Computed values

fluorinated monoclinic HfO2(-111) surface (18.3 F/nm²), surface Hf atom (bonded to 5 F and 2 O, and to C of the adsorbate; 0.8 Å below the adsorbate-free surface's top heavy atom) beside intact adsorbed MgCp2, coverage 0.76 × 10¹⁴ cm⁻² by PBEsol ΔSCF on r2SCAN+rVV10 geometries (remark: its lab check passed, but had no case like this; the surface is metastable, as it has a lower form; partly dissociated, with a bond stretched by over 18%; its calibration, in a metal, may not carry over; a bond of the surface opens; less sure, as electrons probably drifted into a level that the hole pulls down; less sure for a transition metal in a compound) → Hf 4f7/2 binding energy (referenced to the vacuum level of the adsorbate-free surface, calibrated to one measured line) 24.76 eV